Within DFT-r2SCAN, the (001) surface of BaNiAs2 in Cmcm (no spin) is found to have a γ_surf of 0.59 J m⁻². Within DFT-HSE06, high-pressure clinoenstatite (MgSiO3) in C2/c, monoclinic is found to have a calculated bandgap of 6.64 eV. When MgSiO3 (enstatite, Pbca) is measured, the band gap is 8.8 eV (300 K, normal-incidence specular reflectance). Within RPBE, Sr4Zn2Ge in Pnma, orthorhombic is found to have an adsorption energy of atomic nitrogen at the GGA-RPBE level of -0.96 eV. NbSiSb in P4/nmm was studied in DFT-r2SCAN, where its volume per atom equals 18.3 A^3/atom. Within DFT-r2SCAN, KNaCaNbAs3 in Pnma, orthorhombic is found to have a mass per unit volume of 3.70 g/cm^3, a ΔE vs. competing phases of 86 meV atom⁻¹ and a cohesion energy of 3.50 eV/atom. Within B3LYP, Sr15LuCu31PdO32 in Pm, monoclinic is found to have a calculated bandgap of 2.62 eV. The (10-10) surface of Na3Li3Sb2 in P3m1 was studied in r²SCAN+rVV10, where its γ_surf equals 0.43 J m⁻². Within r²SCAN+rVV10, the (001) surface of TiOF2·2H2O in P21 is found to have a semilocal ionization energy of 6.94 eV and an E_vac − E_CBM (semilocal DFT) of 3.38 eV. Within DFT-HSE06, Hf2ON2 in Ibca, orthorhombic is found to have a calculated bandgap of 3.12 eV. The (001) surface of Ruddlesden-Popper SrLa2Al2O7 in I4/mmm was studied in DFT-r2SCAN, where its ionization potential equals 4.26 eV. Within DFT-r2SCAN, YbBO3 in R-3c is found to have a mass per unit volume of 6.75 g/cm^3, a ΔE vs. competing phases of 35 meV atom⁻¹ and a cohesion energy of 6.46 eV/atom. Within DFT-r2SCAN, an Al8Ge(110) slab in I4/mmm, tetragonal is found to have a γ_surf of 0.91 J m⁻².